{"formula": "a single W adatom on Ta(110) with Ag in a quarter of its top layer", "xc": "r2SCAN+rVV10", "remark": "the added element's arrangement is assumed", "energy change on exchange with a surface atom [eV]": -2.971}